Calculations on a single Ru adatom on Cu(100) with Sn in a quarter of its top layer with DFT (PBEsol) (remark: not checked against measurements; a lower route may have been missed; the adatom is metastable, as it's lower once it enters or rearranges the surface; it may sink or react before it hops; the adatom is partly embedded, or the surface buckles under it; the added element's arrangement is assumed) yield a minimum activation energy for surface diffusion by hopping of 0.693 eV.
With rev-vdW-DF2, we obtain for a single Sb adatom on bare CoSi2(111), ending in a Si-Co-Si trilayer (remark: the same calculation in r2SCAN+rVV10 missed its lab check on barriers) a minimum activation energy for surface diffusion by hopping of 0.550 eV.
Calculations on W/Ru(2 ML)/Rh(111) (single adatom, pseudomorphic film) with r2SCAN+rVV10 (remark: not checked against measurements; the slab's magnetism may be an artefact; the added element's arrangement is assumed) yield a minimum activation energy for surface diffusion by hopping of 0.667 eV.
Calculations on a single Zr atom adsorbed on monolayer MoSe2 with DFT (PBEsol) (remark: the same calculation in r2SCAN+rVV10 missed its lab check on barriers; a closer site of lower spin may have been missed; the adatom is metastable, as it's lower once it enters or rearranges the surface) yield a minimum activation energy for surface diffusion by hopping of 0.673 eV.
With DFT (PBEsol), we obtain for a Pb adatom on Al(111) (remark: the same calculation in r2SCAN+rVV10 missed its lab check on barriers) a minimum activation energy for surface diffusion by hopping of 0.024 eV.
Calculations on a N adatom on Ag(100) with RPBE (remark: the same calculation in r2SCAN+rVV10 missed its lab check on barriers) yield a minimum activation energy for surface diffusion by hopping of 0.769 eV.
With DFT (PBEsol), we obtain for a Mn adatom on Mo(211) (remark: the same calculation in r2SCAN+rVV10 missed its lab check on barriers) a minimum activation energy for surface diffusion by hopping of 0.386 eV, a hopping barrier in the direction with the second-lowest diffusion barrier of 1.592 eV and an activation energy for adatom exchange with a surface atom of 1.386 eV.
Calculations on an adsorbed In monomer on fully F-capped Si(111) (one F per topmost Si) with HSE06//r2SCAN+rVV10 (remark: the same calculation in r2SCAN+rVV10 missed its lab check on barriers; the program warned about an electronic state; an idealized termination) yield a minimum activation energy for surface diffusion by hopping of 0.087 eV.
Calculations on the Fe adatom on single-layer 1T-PtSe2 with r2SCAN+rVV10 (remark: this method missed its lab check on barriers; may depend on the cell and k-mesh) yield a minimum activation energy for surface diffusion by hopping of 0.444 eV.
With RPBE, we obtain for a single Si adatom on Ir(110) (remark: the same calculation in r2SCAN+rVV10 missed its lab check on barriers) a minimum activation energy for surface diffusion by hopping of 0.285 eV, a hopping barrier in the direction with the second-lowest diffusion barrier of 0.979 eV and an activation energy for adatom exchange with a surface atom of 0.922 eV.
With DFT (PBEsol), we obtain for an individual W adatom on top of the second pseudomorphic W layer on Ta(110) (remark: not checked against measurements; the added element's arrangement is assumed) a minimum activation energy for surface diffusion by hopping of 1.023 eV.
With DFT (PBEsol), we obtain for an Y adatom on Ru(0001) (remark: the same calculation in r2SCAN+rVV10 missed its lab check on barriers) a minimum activation energy for surface diffusion by hopping of 0.193 eV.